compound, symmetry, system, method, remark, net magnetic moment μ [μB/atom]
CoPt2Cu, No. 160, "(11-20) surface, film thickness 6.7 Å", HSE06, -, 0.66
HoAu2Si2, No. 139, -, HSE06, -, 0.80
RuCo4Al5, -, "(101) film, ~11 Å slab cut parallel to {510} of the cubic parent structure, with Ge occupying the outermost Al sites", HSE06, -, 0.32
MnGeTe3, R-3, "sheet, 2 layers", r2SCAN+rVV10, -, 0.80
Sr2NiF6, No. 164, -, rev-vdW-DF2+SOC, -, 0.22
Fe2CoNi3, No. 164, "(11-20) surface, film thickness 4.9 Å", HSE06, "doubtful: the cells may be in different spin or electronic states, so their differences needn't come from the stated change", 1.80
CoAu5In2, No. 6, -, PBEsol, -, 0.16
Pd2Ni, No. 139, "(100) surface, film thickness 6.8 Å", HSEsol, -, 0.63